Q: What does r²SCAN+rVV10 give for MgO(111) (fluorinated, initial bridging F: 13.1 nm⁻², O replaced: 2.2 nm⁻², 2 F added per O removed) (0.92 nm² slab cell) (remark: a rebuilt layer, which a real surface needn't reach)?
A: The average Bader partial charge on added F with 4-fold Mg coordination and at least one bonded Mg more than 0.6 Å above it is -0.93 e and the mean F–Mg bond distance for added F coordinated to 4 Mg and lying more than 0.6 Å below at least one of them is 2.080 Å.

Task: estimate the r²SCAN+rVV10 result for hydroxylated monoclinic HfO₂(1̄11) (2.3 terminal + 2.3 bridging OH nm⁻²) after adsorbing 3.1 HCl nm⁻² (1.31 nm² slab cell) (remark: a rebuilt layer, which a real surface needn't reach).
Answer: q_H from Bader charge analysis, averaged over added H with 1 O in the first coordination shell 0.63 e and d(H-O), mean for added H bonded to 1 O 0.979 Å

Task: estimate the r²SCAN+rVV10 result for hydroxyl-terminated cubic bixbyite In₂O₃(111) carrying 3.4 bridging OH groups per nm², after 1.1 OH groups per nm² were each replaced by one F (1.78 nm² slab cell).
Answer: q_F from Bader charge analysis, averaged over added F with 2 In in the first coordination shell -0.79 e and d(F-In), mean for added F bonded to 2 In 2.252 Å

Task: estimate the r²SCAN+rVV10 result for initially clean Cu(100) after adsorption of 11.8 O atoms per nm² (1.01 nm² slab cell) (remark: a rebuilt layer, which a real surface needn't reach).
Answer: q_O from Bader charge analysis, averaged over added O with 4 Cu in the first coordination shell -1.11 e and d(O-Cu), mean for added O bonded to 4 Cu 1.901 Å

Q: What does r²SCAN+rVV10 give for Si(100)-p(2×2) + 8.5 Br/nm², adsorbed on the bare buckled-dimer surface (1.18 nm² slab cell) (remark: a rebuilt layer, which a real surface needn't reach)?
A: The q_Br from Bader charge analysis, averaged over added Br with 1 Si in the first coordination shell is -0.68 e and the d(Br-Si), mean for added Br bonded to 1 Si is 2.222 Å.

Task: estimate the r²SCAN+rVV10 result for the hydroxylated β-Ga₂O₃(010) surface (5.8 terminal OH nm⁻², 5.8 bridging OH nm⁻²) after substitution of F for 2.9 OH nm⁻² (1.37 nm² slab cell).
Answer: q_F from Bader charge analysis, averaged over added F with 1 Ga in the first coordination shell -0.77 e and d(F-Ga), mean for added F bonded to 1 Ga 1.818 Å

Task: estimate the r²SCAN+rVV10 result for the surface of amorphous Al₂O₃, initially clean, with HCl adsorbed at an areal density of 0.9 nm⁻² (1.11 nm² slab cell) (remark: a rebuilt layer, which a real surface needn't reach; one patch of a glass that a learned potential made).
Answer: q_H from Bader charge analysis, averaged over added H with 1 O in the first coordination shell 0.62 e and d(H-O), mean for added H bonded to 1 O 0.959 Å

Q: What does r²SCAN+rVV10 give for initially clean Ni(100) after adsorption of 8.3 N atoms per nm² (0.96 nm² slab cell) (remark: its electronic state is in doubt)?
A: The q_N from Bader charge analysis, averaged over added N with 4 Ni in the first coordination shell is -1.06 e and the d(N-Ni), mean for added N bonded to 4 Ni is 1.807 Å.

Task: estimate the r²SCAN+rVV10 result for fluorinated wurtzite ZnO(0001), with 5.6 bridging F per nm², after adsorbing 0.9 HF per nm² (1.08 nm² cell) (remark: a rebuilt layer, which a real surface needn't reach; the polar slab has an unscreened field).
Answer: average Bader partial charge on added F with 4-fold Zn coordination and at least one bonded Zn more than 0.6 Å above it -0.80 e and mean F–Zn bond distance for added F coordinated to 4 Zn and lying more than 0.6 Å below at least one of them 2.204 Å

Q: What does r²SCAN+rVV10 give for a rearranged form of amorphous Si3N4 with NH2 and NH, after adsorbing 0.9 HCl per nm² (1.16 nm² cell) (remark: a rebuilt layer, which a real surface needn't reach; one patch of a glass that a learned potential made)?
A: The q_H from Bader charge analysis, averaged over added H with 1 N in the first coordination shell is 0.37 e and the d(H-N), mean for added H bonded to 1 N is 1.014 Å.

Q: What does r²SCAN+rVV10 give for F-containing a-SiO₂ with 2.8 HF/nm² adsorbed (rearranged structure) (1.45 nm² slab cell) (remark: a rebuilt layer, which a real surface needn't reach; one patch of a glass that a learned potential made)?
A: The q_H from Bader charge analysis, averaged over added H with 1 O in the first coordination shell is 0.63 e and the d(H-O), mean for added H bonded to 1 O is 0.969 Å.

Task: estimate the r²SCAN+rVV10 result for AlN(10-10), with one NH2 on each top Al and one H on each top N, after adsorbing 8.6 HCl per nm² (0.93 nm² slab cell).
Answer: q_Cl from Bader charge analysis, averaged over added Cl with 1 Al in the first coordination shell -0.82 e and d(Cl-Al), mean for added Cl bonded to 1 Al 2.150 Å

Q: What does r²SCAN+rVV10 give for 4H-SiC(0001), with one H on each top Si atom, after adsorbing 2.0 H per nm² (0.98 nm² cell) (remark: a rebuilt layer, which a real surface needn't reach; on the hexagonally stacked one of this polytype's two terraces)?
A: The q_H from Bader charge analysis, averaged over added H with 1 Si in the first coordination shell is -0.73 e and the d(H-Si), mean for added H bonded to 1 Si is 1.446 Å.

Task: estimate the r²SCAN+rVV10 result for the surface of amorphous InGaZnO₄, initially clean, with HF adsorbed at an areal density of 1.7 nm⁻² (1.16 nm² slab cell) (remark: a rebuilt layer, which a real surface needn't reach; one patch of a glass that a learned potential made).
Answer: q_H from Bader charge analysis, averaged over added H with 1 O in the first coordination shell 0.60 e and d(H-O), mean for added H bonded to 1 O 0.964 Å

Task: estimate the r²SCAN+rVV10 result for initially clean Al(100) after adsorption of 18.9 Cl atoms per nm² (1.27 nm² slab cell) (remark: a rebuilt layer, which a real surface needn't reach).
Answer: q_Cl from Bader charge analysis, averaged over added Cl with 1 Al in the first coordination shell -0.82 e and d(Cl-Al), mean for added Cl bonded to 1 Al 2.111 Å

Q: What does r²SCAN+rVV10 give for a rearranged form of fluorinated monoclinic ZrO2(-111), with F, after replacing 3.0 O per nm² by 2 F each (1.33 nm² cell) (remark: a rebuilt layer, which a real surface needn't reach)?
A: The average Bader partial charge on added F with 3-fold Zr coordination and at least one bonded Zr more than 0.6 Å above it is -0.79 e and the mean F–Zr bond distance for added F coordinated to 3 Zr and lying more than 0.6 Å below at least one of them is 2.305 Å.